First-principles data

MACE-MPA-0 (machine-learned potential) predicts that B2NP in P3m1 has a lowest optical phonon at the zone centre (negative if imaginary) of 270.1 cm⁻¹.
PET-OMat-S (machine-learned potential) predicts that FeNi4 in Immm, no. 71 (-1.5% biaxial strain in the (100) plane) has a lowest optical phonon at the zone centre (negative if imaginary) of 124.5 cm⁻¹.
MACE-MPA-0 (machine-learned potential) gives YTiNO2 in I212121, no. 24 a formation energy of -2.77 eV per atom.
r2SCAN+D3(BJ) gives HfSnS2Se2 in Cm, no. 8 a lowest optical phonon at the zone centre (negative if imaginary) of 42.63 cm⁻¹.
HSE06 gives FeAsTe in P21/c (-3% uniaxial strain along [010]) a longest distance from Te to its first shell of neighbours of 2.648 Å and a mean transverse strain of 0.408 %.
HSE06+D3 predicts that silicon dichloride in Pnma, no. 62 has a lattice constant a of 6.795 Å, a lattice constant b of 3.972 Å, a lattice constant c of 13.06 Å, a density of 1.865 g/cm³, a mean distance to the nearest neighbour of 2.042 Å and a mean distance from Si to its 2 nearest neighbours of 2.042 Å.
HSE12 predicts that Ag2BC2 in I4/mmm has an elastic constant C33 of 46.35 GPa, an elastic constant C44 of 5.44 GPa and a Poisson's ratio (Hill average) of 0.339.
r²SCAN predicts that Cu2IrAg in Pmmm has a formation energy of 0.21 eV per atom.
LDA gives In3Ga5P8 in P3m1 a hole mass (harmonic mean over directions) of 0.233 m_e.
r²SCAN gives mercury(II) cyanamide in R-3m, no. 166 (remark: doubtful) a hole mass (harmonic mean over directions) of 0.693 m_e.
r²SCAN predicts that Be2Cd2Se3Te in Pm, no. 6 (remark: without LO-TO splitting) has a highest zone-center phonon frequency of 486 cm⁻¹.
optB86b-vdW predicts that Zr3C2N in I4/mmm has a volume of 12.6 Å³ per atom.